First-principles data

DFT-r2SCAN gives vacancy-mediated migration of Bi in Ru2Al3 [I4/mmm, no. 139] (Bi substituting for Ru together with an Ru vacancy as the initial state, whose lowest-energy solute-vacancy complex places Bi on an Al site) a Bader charge of Bi (at the transition state) of -0.74 e, a magnetic moment of Bi (at the transition state) of 0 μB, a relaxation volume (at the transition state) of 20.9 Å³, a shortest Bi-Al distance (at the transition state) of 2.79 Å and a shortest Bi-Ru distance (at the transition state) of 2.95 Å.